DFT results

amorphous InGaZnO4 slab bearing 6.9 OH per square nanometer of surface, band of the antisymmetric Zn-O stretch of O bonded to two Zn and Zr (one mode per cell) at the reacting site before the step O-ZrCl3* + H2O → O-ZrCl2(OH)* + HCl (earlier: ZrCl4 binds at O-H and loses Cl as HCl), 1.2 nm² supercell
functional: PBEsol
remark: one small patch, and a learned potential made the glass; other bonds also changed, which the equation doesn't show
⟨d⟩ of the stretching bonds: 1.975 Å

SiO2(101) (α-cristobalite, 4.9 single silanols/nm²), band of the C-C stretch of CH3 bonded to C (mixed with the rock of CH3 bonded to C; the higher in wavenumber of 2 such; 2 modes per cell) at the reacting site after the step O-H* + Hf(OEt)4 → O-Hf(OEt)3* + EtOH, 1.6 nm² supercell
functional: PBEsol
remark: the product may have lower forms
⟨d⟩ of the stretching bonds: 1.514 Å

β-Si3N4(0001) functionalized with NH2 at 6.0/nm² and NH at 6.0/nm², band of the symmetric N-H stretch of weakly hydrogen-bonded NH2 bonded to Hf and Si (2 modes per cell) at the reacting site after the step N-HfCl3* + N2H4 → N-HfCl2(NHNH2)* + HCl (earlier: HfCl4 binds at N-H and loses Cl as HCl), 1.5 nm² supercell
functional: rev-vdW-DF2
remark: the product may have lower forms
⟨d⟩ of the stretching bonds: 1.028 Å